crystal; symmetry; functional; result
Ga5 Mn2 Ta1; I4/mmm; DFT (r2SCAN); magnetic moment per atom 0.8 μB/atom
Bi2 Cl1 F5; Immm; DFT (r2SCAN); "average Bader volume of Bi 16.3 Å3; average Bader volume of Cl 28.5 Å3; average Bader volume of F 13.3 Å3"
F1 S1 Sm1; P4/nmm; DFT (r2SCAN); "average Sm Bader charge 2.12 e; average S Bader charge -1.28 e; average F Bader charge -0.84 e"
Ba3 Bi2 Mn1 O9; P-3m1; r2SCAN+U; "5p orbital population per Ba atom (occupied states) 5.9; barium 5p band centre (filled states only, Fermi level at zero) -11.70 eV; 6s orbital population per Bi atom (occupied states) 1.2; bismuth 6s band centre (filled states only, Fermi level at zero) -9.04 eV; 6p orbital population per Bi atom (occupied states) 1.2; bismuth 6p band centre (filled states only, Fermi level at zero) -5.10 eV"